Simulation summary

r2SCAN run on Cu in Fm-3m, interstitial C at the coherent twin boundary on (111) (remark: not checked against measurements) finished: ΔE_seg, most favourable site in the fault, negative values favouring segregation = -0.107 eV
r2SCAN+rVV10 run on Si:ZrO2, tetragonal P42/nmc, 6.25% cation-site substitution, dopants ordered into adjacent cation planes in turn perpendicular to the polar-phase b axis, Zr30Si2O64 supercell, cell shape and volume relaxed to zero stress finished: mean Bader net atomic charge on silicon = 3.31 e, mean Bader net atomic charge on zirconium = 2.70 e, mean Bader net atomic charge on oxygen = -1.37 e